Within MACE-MPA-0 (machine-learned potential), H4MgCdO4 in P1, #1 is found to have an aggregate shear-wave velocity V_S of 2.543 km s⁻¹ and a Debye temperature derived from elastic moduli of 403.9 K.